[r2SCAN on r2SCAN+rVV10 geometries] unsupported 6-cation-layer HfO2 (101) slab cleaved from the tetragonal P42/nmc phase, indices referred to a 3.6 × 3.6 × 5.2 Å cell, clean surfaces, 2 Y substituting for Hf and 1 O vacancy per 45 Å² surface cell, dopants in the top cation layer (remark: the same calculation in r2SCAN+rVV10 missed its lab check; the doped film is only metastable; the doped film is only metastable with the dopants in the middle): segregation energy relative to the middle of the film (negative = favorable) = -0.683 eV per Y
[one-shot HSE06 on r2SCAN+rVV10 orbitals and geometries] unsupported 6-cation-layer Hf0.5Zr0.5O2 (101) slab cleaved from the tetragonal P42/nmc phase, indexed on a 3.6 × 3.6 × 5.2 Å cell, Hf and Zr in alternate planes, bare, doped with 2 Y for Hf and 1 O vacancy per 45 Å² cell, dopants in the outermost cation layer (remark: the same calculation in r2SCAN+rVV10 missed its lab check; the doped film is only metastable; the doped film is only metastable with the dopants in the middle): segregation energy relative to the middle of the film (negative = favorable) = -0.640 eV per Y